Computed values

At the PBEsol level, hexagonal lanthanum sesquioxide (P-3m1) shows a mass per unit volume of 6.788 g/cm^3, an avg. NN distance r_NN of 2.418 Å, a unit-cell parameter a of 3.904 Å, a lattice parameter c of 6.037 Å and an average La-site bond length (7 nearest neighbors) of 2.508 Å. In experiments on La2O3 (P-3m1), the density is 6.51 g/cm³ (approximate) and a = 3.94, c = 6.13 Å (hexagonal).
At the PBE level, W3N8 (Cmmm) shows a mass per unit volume of 8.154 g/cm^3, an avg. NN distance r_NN of 1.968 Å, a unit-cell parameter a of 6.632 Å, a lattice parameter b of 10.45 Å, a lattice parameter c of 3.899 Å and an average distance from the N site to its first coordination shell of 2.104 Å.
According to PBEsol, rhombohedral BiTaTe4 (R-3m) has a mass per unit volume of 8.669 g/cm^3, an avg. NN distance r_NN of 2.941 Å, a unit-cell parameter a of 3.808 Å, a lattice parameter c of 41.19 Å and an average Ta-site bond length (6 nearest neighbors) of 2.813 Å.
According to PBE, tetragonal NiIn3 (P4/mmm) has a mass per unit volume of 7.773 g/cm^3, an avg. NN distance r_NN of 2.854 Å, a unit-cell parameter a of 3.152 Å, a lattice parameter c of 8.670 Å and an average Ni-site bond length (12 nearest neighbors) of 2.888 Å.
At the PBEsol level, tetragonal Ca2HfZrO6 (P4/mmm) shows a mass per unit volume of 5.445 g/cm^3, an avg. NN distance r_NN of 2.204 Å, a unit-cell parameter a of 4.081 Å, a lattice parameter c of 8.165 Å and an average Ca-site bond length (12 nearest neighbors) of 2.886 Å.
According to r2SCAN, monoclinic Pt3CoGeSi3 (Pm) has a mass per unit volume of 11.49 g/cm^3, an avg. NN distance r_NN of 2.363 Å, a unit-cell parameter a of 5.463 Å, a lattice parameter b of 3.541 Å, a lattice parameter c of 5.986 Å and a conventional-cell β of 90.41 deg.
At the PBEsol level, trigonal Co2PdSi6 (P-3m1) shows a mass per unit volume of 5.364 g/cm^3, an avg. NN distance r_NN of 2.291 Å, a unit-cell parameter a of 3.775 Å, a lattice parameter c of 9.850 Å and an average Pd-site bond length (8 nearest neighbors) of 2.489 Å.
At the PBEsol level, SrPBr (I4mm) shows a mass per unit volume of 3.633 g/cm^3, an avg. NN distance r_NN of 2.622 Å, a unit-cell parameter a of 4.182 Å, a lattice parameter c of 10.37 Å and an average distance from the Br site to its first coordination shell of 2.423 Å.
At the PBEsol level, orthorhombic Ru3Fe2AlO9 (Cmmm) (remark: not the ground state; doubtful) shows a mass per unit volume of 6.165 g/cm^3, an avg. NN distance r_NN of 1.902 Å, a unit-cell parameter a of 5.899 Å, a lattice parameter b of 15.93 Å, a lattice parameter c of 3.358 Å and an average Ru-site bond length (12 nearest neighbors) of 2.617 Å.
At the PBEsol level, hexagonal cadmium(II) telluride (CdTe) (P6422) shows a mass per unit volume of 6.559 g/cm^3, an avg. NN distance r_NN of 2.838 Å, a unit-cell parameter a of 4.527 Å, a lattice parameter c of 10.27 Å and an average Cd-site bond length (4 nearest neighbors) of 2.838 Å. When CdTe (F-43m) is measured, the density is 5.85 g/cm³ (polycrystal, hot-pressed).
According to rev-vdW-DF2, SnSeTe (P63mc) has a mass per unit volume of 6.384 g/cm^3, an avg. NN distance r_NN of 2.953 Å, a unit-cell parameter a of 4.028 Å, a lattice parameter c of 12.04 Å and an average Sn-site bond length (6 nearest neighbors) of 2.976 Å.
According to PBEsol, tetragonal Ca2TiSiO6 (P4/mmm) (33% unlike-species pairs, P4/mmm ordering) has a mass per unit volume of 4.070 g/cm^3 and an avg. NN distance r_NN of 1.962 Å.
At the PBE level, tetragonal Ir2ZnC2 (I4/mmm) shows a mass per unit volume of 13.02 g/cm^3, an avg. NN distance r_NN of 2.202 Å, a unit-cell parameter a of 3.323 Å, a lattice parameter c of 10.95 Å and an average C-site bond length (8 nearest neighbors) of 2.200 Å.
According to PBEsol, cubic BaFeO3 (Pm-3m) (spins antiparallel between neighbouring (111) planes) has a mass per unit volume of 6.787 g/cm^3 and an avg. NN distance r_NN of 2.108 Å. As measured, BaFeO3 (perovskite type) has a density of 6.303 g/cm³ (X-ray cell volume).
At the rVV10 level, orthorhombic Pb2TeSe (Pmc21) shows a mass per unit volume of 7.694 g/cm^3, an avg. NN distance r_NN of 3.084 Å, a unit-cell parameter a of 4.545 Å, a lattice parameter b of 4.546 Å, a lattice parameter c of 12.97 Å and an average Pb-site bond length (3 nearest neighbors) of 3.163 Å.
According to LDA, cubic elemental iron (Fe) (Im-3m) has a mass per unit volume of 8.889 g/cm^3, an avg. NN distance r_NN of 2.384 Å, a unit-cell parameter a of 2.753 Å and an average Fe-site bond length (8 nearest neighbors) of 2.384 Å. In the lab, it shows a density of 7.87 g/cm³ (α) and a = 2.866 Å (bcc, 293 K, high-purity iron).